Simulation summary

Calculations on AmCl3 (space group P63/m) with PBEsol+SOC yield a largest atomic spin magnetic moment of 5.641 Bohr magnetons and a largest magnitude of the atomic orbital moment μL of 1.769 Bohr magnetons.

Calculations on chalcopyrite (copper iron sulfide) with r²SCAN (remark: not the ground state; doubtful) yield a mass per unit volume of 4.686 g cm⁻³, an average nearest-neighbor distance of 2.160 Å, a unit-cell parameter a of 5.096 Å, a lattice constant c of 10.02 Å and an average bond length from Fe to its 4 closest atoms of 2.125 Å. In the lab, it shows a density of 4.088 g/cm³ (chalcopyrite, at STP) and a = 5.28, c = 10.42 Å (chalcopyrite).

With r²SCAN, we obtain for Cd₄STe₃ (space group Amm2) a unit-cell parameter a of 4.516 Å, a cell parameter along the b axis of 9.051 Å and a lattice constant c of 12.75 Å.

Calculations on a substitutional Ga impurity at the In site (Ga_In) (site 2 of 2) in In₂Al₃PAs₄ (space group R3m) (substituted fraction x = 1/8) with rev-vdW-DF2 (remark: doubtful: it includes the strain energy of another functional's geometry) yield a ΔE_sub of -0.41 eV.

Calculations on a neutral Cu vacancy in Y2ScNiCu2Al3 (space group Amm2) (36-atom cell) with r²SCAN yield an electronic DOS in a window of about ±0.4 eV centered on the Fermi energy of 0.677 states/eV per atom.

With GGA-PBEsol, we obtain for a substitutional In impurity at the Co site (In_Co) in B2 cobalt monosilicide (with 6.25% indium) (remark: doubtful) a net spin magnetisation per cell of 4.438 Bohr magnetons.

Calculations on InGaSb₂(010) (space group Pmc2₁) (film thickness 7.7 Å) with MS0 yield a calculated direct band gap of 0.702 eV. In the lab, bulk Ga0.5In0.5Sb (alloy, F-43m) shows a band gap of 0.34 eV.

Calculations on iodine (space group Cmcm) with r2SCAN+D3(BJ) yield a calculated max. energy gap near EF of 1.373 eV and a calculated ε(lowest unoccupied) − ε(highest occupied) of 1.373 eV. In the lab, I2 (orthorhombic) shows a band gap of 1.3 eV (approximate value).